Simulation summary

Crystal; Case; Method; Remark; Result
conversion of CH3C(O)OOH and GeF3(SnH3) to CH3COOH and GeF3(OSnH3) in an aqueous medium; in pure water, 1 M undissociated molecules, continuum solvation only; r2SCAN-D4/SMD//B3LYP-D4; checked against only a few measurements; free energy of reaction ΔG_r (T = 25 °C) -315.3 kJ mol⁻¹
S on the Co sublattice at the Σ3 (112)[1-10] symmetric tilt GB of CaF2-type CoSi2; X_Co substitutional at the GB, distance to GB plane 1.3 Å, one X atom per 1.04 nm²; DFT (r2SCAN); not checked against measurements; segregation energy from substitutional solution in the CoSi2 bulk (negative when the solute is bound) 0.63 eV
(110) surface of non-polar orthorhombic (Pbcn) HfO2; with water at a chemical potential of -1.0 eV from a free molecule's energy at 0 K, lowest termination found; r2SCAN+rVV10; not checked against measurements; water coverage 5.1 H2O per nm²
amorphous SiO2 with an OH coverage of 4.1 nm⁻²; etch step (*O)2SiF(OH) + HF(g) + H2O(g) → (*O)2SiF2 + H2O(g) + H2O(g) (HF replacing OH, with H2O as the proton's relay), one Si at the site coordinated before the step to F at 1.59 Å and O at 1.59, 1.61 and 1.63 Å, 1.45 nm² simulation cell; rev-vdW-DF2//r2SCAN+rVV10; "r2SCAN+rVV10 missed its lab check on barriers; one patch of a glass that a learned potential made; one site of one small amorphous model; the products lie above the transition state; the reference surface relaxed to a lower form; the saddle covers only part of the step; the surface is metastable, as it has a lower form"; "reaction barrier with respect to the adsorbed reactant 0.56 eV; ΔE_TS (relative to the separated reactants) -0.68 eV; overall barrier including desorption (largest rise from any state to a later one) 1.05 eV"
fluorine incorporated in place of oxygen in a low-density amorphous InGaZnO4 network (mass density 5.53 g/cm³); O site originally coordinated by two Ga at 1.81 and 1.90 Å and one In at 2.14 Å; DD-PBE0; "a learned potential made the glass; not checked against measurements; one site in one model"; "incorporation energy of ½F2 into the O vacancy (initial charge 0, final charge +1, Fermi energy at the CBM, negative if exothermic) -4.13 eV; incorporation energy of ½F2 into the O vacancy (initial charge +2, final charge +1, Fermi energy at the CBM, negative if exothermic) -4.70 eV"
dissociation of adsorbed WI3 into adsorbed WI2 and I on W(110); -; r2SCAN+rVV10//rev-vdW-DF2; "the same calculation in rev-vdW-DF2 missed its lab check; a bond is so stretched that an adsorbate may be little more than its pieces"; activation energy (E_a) relative to the adsorbed reactant state 0.30 eV
Si3N4-covered GaN(1-100); model's 44 N atoms bonded to three Si in the amorphous Si3N4 in a stack; PBEsol on HSE06 geometries; "atoms' shifts narrowly missed their lab check; one small model of the interface; includes this model's interface dipole"; "mean initial-state N 1s core-level shift (CLS), referenced to the average BE inside the GaN -1.14 eV; min ΔE_B(N 1s, initial state) relative to the GaN interior mean -2.25 eV; max ΔBE(N 1s), initial state only, vs. the mean line inside the GaN -0.47 eV"
Ge-I; substitutional Ag (AgGe), total spin moment of 1 μB in the -2 charge state and 0 μB in the -3 charge state; DD-r2SCAN; "one charge would lose its carrier to a band; from an extrapolated curve; such barriers missed their lab check, and real ones can be far lower"; classical h⁺ capture barrier (CCD curve crossing, q_initial = -3) 1.85 eV